Computed values

With HSE06, we obtain for neutral v<sub>Br</sub> (site 4 of 7) in triclinic CsBi<sub>2</sub>Br<sub>7</sub> (P-1) (40-site supercell) an average outward relaxation of the first-neighbor shell around the defect of -0.138 Å and a maximum displacement of a host atom from its unrelaxed position of 0.358 Å.

With r²SCAN, we obtain for neutral v<sub>Ti</sub> in tetragonal Ti<sub>2</sub>MoAl (P4/mmm) (32-site supercell) an average outward relaxation of the first-neighbor shell around the defect of -0.063 Å and a maximum displacement of a host atom from its unrelaxed position of 0.132 Å.

With r²SCAN, we obtain for neutral v<sub>Hf</sub> in cubic HfTaAl<sub>4</sub> (F-43m) (48-site supercell) an average outward relaxation of the first-neighbor shell around the defect of 0.014 Å and a maximum displacement of a host atom from its unrelaxed position of 0.089 Å.

Calculations on neutral v<sub>Cd</sub> (next to 4 S) in tetragonal Cd<sub>5</sub>S<sub>2</sub>Se<sub>3</sub> (I-4m2) (30-site supercell) with r²SCAN yield an average outward relaxation of the first-neighbor shell around the defect of -0.021 Å and a maximum displacement of a host atom from its unrelaxed position of 0.155 Å.